r2SCAN run on vacant Si site holding 4 added H near the interface between amorphous SiO2 and the amorphous InGaZnO4 beneath it, z = 1.8 Å into amorphous SiO2, with z = 0 at interface 1 (remark: one site in one model; this method missed its lab check) finished: O–H interatomic distance, q = 0 = 1.028 Å, harmonic-approximation O-H stretch wavenumber ν̃ at q = 0 = 2540 1/cm, O-H stretch wavenumber with anharmonic correction, charge 0 = 1975 1/cm, harmonic ν̃(O–D) for defect charge 0 = 1849 1/cm, anharmonic O–D stretching-mode wavenumber (q = 0) = 1549 1/cm